1. β-Si₃N₄(0001) covered with NH₂ (6.0 nm⁻²) and NH (6.0 nm⁻²), band of the symmetric N-C stretch of CH3 bonded to N (mixed with the rock of CH3 bonded to N; one mode per cell) at the reacting site after the step N-H* + SiMe2(NMe2)2 → N-SiMe2(NMe2)* + HNMe2, cell area 1.5 nm²: r²SCAN+rVV10 (remark: the product may have lower forms) contribution of the assigned motion to the band 61 %
2. α-cristobalite SiO₂(101) with a single-silanol density of 4.9 nm⁻², band of the bend of OH bonded to Hf and Ti (one mode per cell) at the reacting site after the step Hf-O-H* + TiCl4 → Hf-O-TiCl3* + HCl (earlier: HfCl4 binds at O-H and loses Cl as HCl, then H2O replaces the grafted group's Cl with OH, releasing HCl (three times)), cell area 1.6 nm²: r²SCAN+rVV10 (remark: the product may have lower forms) contribution of the assigned motion to the band 63 %
3. Si(100)-(2×1):H with one H bonded to each Si of every dimer, band of the wag of H bonded to two B (mixed with the motion of the slab's own bonds; Si-B stretch of BH bonded to B and Si; the lower in wavenumber of 2 such; one mode per cell) at the reacting site after the step Si-H* + B2H6 → Si-B2H5* + H2, cell area 1.2 nm²: r²SCAN+rVV10 (remark: the product may have lower forms) contribution of the assigned motion to the band 37 %
4. O/Ru(0001) at θ = 1/4 ML, hcp hollow sites, (2×2), band of the skeletal bend at CH bonded to two C and Pt (mixed with the skeletal bend at C bonded to three C and Pt; the lower in wavenumber of 2 such; one mode per cell) at the reacting site after the step Pt(MeCp)Me3 → Pt(MeCp)Me2* + Me*, cell area 1.0 nm²: r²SCAN+rVV10 (remark: the product may have lower forms) contribution of the assigned motion to the band 31 %